Calculated properties

Compound & Symmetry & Case & Functional & Remark & Result \\
\hline
orthorhombic Cu$_3$As$_2$ & Cmcm, orthorhombic & - & r²SCAN+rVV10 & - & volume per atom 15.3 Å³/atom \\
trigonal Mo$_4$Al$_2$O$_9$ & P$\bar{3}$c1, trigonal & - & r²SCAN+U & - & volume per atom 10.8 Å³/atom \\
ZrOSe & P4/nmm & - & r²SCAN+rVV10 & - & shear elastic modulus 84 GPa; Young's modulus of elasticity 213 GPa \\
cubic InSb & Pa$\bar{3}$, cubic & - & r²SCAN+rVV10 & - & magnetization M 0.00 Bohr magnetons per atom \\
rhombohedral ZrGa$_4$O$_8$ & R$\bar{3}$m, rhombohedral & - & DFT-r2SCAN & - & formation energy -2.20 eV atom⁻¹ \\
cubic Ni$_3$S$_4$ & Fd$\bar{3}$m, cubic & - & DFT-r2SCAN & - & largest atom-resolved magnetic moment 0.47 μB; magnetization 0.03 T; modulus of the electron spin polarization P(E$_F$) 59 % \\
orthorhombic Mg$_5$B$_2$ & Cmmm, orthorhombic & - & DFT-r2SCAN & - & magnetization M 0.00 Bohr magnetons per atom \\
hexagonal ZnMn$_3$Nb$_2$ & P6$_3$/mmc, hexagonal & - & DFT-r2SCAN & - & volume per atom 14.8 Å³/atom \\
tetragonal Al$_2$FeMn & I$\bar{4}$m2, tetragonal & - & DFT-r2SCAN & - & formation energy -0.26 eV atom⁻¹ \\
TiCrSn4 & P6222 & - & DFT-r2SCAN & - & ρ$_{calc}$ 7.30 g/cm3; cohesive energy per atom 3.58 eV atom⁻¹; Fermi-level density of states 0.60 per eV per atom \\
SrCu3O3 & I-4m2 & - & DFT-r2SCAN & - & largest atom-resolved magnetic moment 0.24 μB; magnetization 0.00 T; modulus of the electron spin polarization P(E$_F$) 0.00 %; energy of the lowest non-ferromagnetic order relative to the ferromagnetic state -13 meV per magnetic atom \\
trigonal Pd$_9$V$_2$Ti & P$\bar{3}$m1, trigonal & - & DFT-r2SCAN & - & shear elastic modulus 88 GPa; Young's modulus of elasticity 227 GPa \\
monoclinic CuNbO$_5$C & P2$_1$, monoclinic & - & r²SCAN+rVV10 & - & magnetization M 0.00 Bohr magnetons per atom \\
hexagonal BeZnMgO$_3$ & P6$_1$, hexagonal & - & DFT-r2SCAN & - & volume per atom 9.7 Å³/atom \\
monoclinic Ta$_{11}$Te$_4$ & P2/m, monoclinic & without spin polarization & DFT-r2SCAN & - & formation energy -0.14 eV atom⁻¹ \\
tetragonal Co$_2$ScLaC$_2$ & P$\bar{4}$m2, tetragonal & - & DFT-PBEsol & - & volume per atom 14.5 Å³/atom \\
monoclinic ZrGaAuO$_4$ & C2/m, monoclinic & - & DFT-r2SCAN & - & volume per atom 12.6 Å³/atom \\
triclinic MoYSe$_3$ & P$\bar{1}$, triclinic & - & r²SCAN+rVV10 & the magnetic order is undecided & largest atom-resolved magnetic moment 0.56 μB; magnetization 0.00 T; modulus of the electron spin polarization P(E$_F$) 0.00 %; energy of the lowest non-ferromagnetic order relative to the ferromagnetic state -3 meV per magnetic atom \\
orthorhombic VLaO$_3$ & Pnma, orthorhombic & - & r²SCAN+U & - & computed direct band gap 1.36 eV \\
rhombohedral Cr$_2$CuS$_3$Br & R$\bar{3}$m, rhombohedral & - & DFT-HSE06 & - & computed direct band gap 1.72 eV \\
trigonal Sn$_2$Sr & P$\bar{3}$m1, trigonal & - & r²SCAN+rVV10 & - & ρ$_{calc}$ 5.53 g/cm3; E$_{hull}$ (compound itself excluded from the hull) 8 meV atom⁻¹; cohesive energy per atom 3.58 eV atom⁻¹; Fermi-level density of states 0.09 per eV per atom \\
monoclinic BiAsS$_3$ & P2$_1$/c, monoclinic & - & r²SCAN+rVV10 & - & volume per atom 24.2 Å³/atom \\
tetragonal AlLiO$_2$(110) surface & I$\bar{4}$2d, tetragonal & - & r²SCAN+rVV10 & - & specific surface energy 1.97 J/m^2 \\
orthorhombic GaNi$_3$P$_3$ & Pmn2$_1$, orthorhombic & - & r²SCAN+rVV10 & - & formation energy -0.45 eV atom⁻¹ \\